Computed values

Crystal & Case & Theory & Remark & Result \\
\hline
H₃PO₄-mediated Si–N bond cleavage in the SiF₃-NHSi(OH)₃ cluster model of SiN_x in water & 1 M etchant, 3 more waters treated explicitly, associative channel & LC-ωPBE-D3(BJ)/SMD//B3LYP-D4 & this method missed its lab check & fourth transition-state free energy with respect to infinitely separated reactants (hydrogen transfer, 25 °C) -27.3 kJ/mol; G(INT4, adduct) − G(separated reactants) at 25 °C -26.3 kJ/mol; free energy of TS5 (Si-N bond breaking) at 25 °C with respect to the separated reactants 3.5 kJ/mol; free energy of the product complex with respect to the isolated reactants at 25 °C -40.7 kJ/mol \\
acetic acid-assisted hydrolysis of the Si-N bond of Si(NHSiH₃)₂F-NHSiH₃ (a cluster model of silicon nitride) in aqueous solution & 1 M etchant, 3 more waters treated explicitly, associative channel & PBE0-D3(BJ)/SMD//B3LYP-D4 & this method missed its lab check & G(TS4) − G(separated reactants) for Si-N cleavage at 25 °C 19.9 kJ/mol; free energy of the product complex with respect to the isolated reactants at 25 °C -11.3 kJ/mol \\